DFT results

DFT (r2SCAN) predicts that La₂IrInC (P4/mmm) has a unscreened plasma energy of free electrons of 4.66 eV, a least unscreened plasma energy over polarisations of 4.37 eV, a lowest plasmon of 7.74 eV, a plasmonic quality −ε1/ε2 at 633 nm of 0.48, a sunlight absorbed by an opaque piece of 41 % and a daylight through a 10 nm film of 35 %.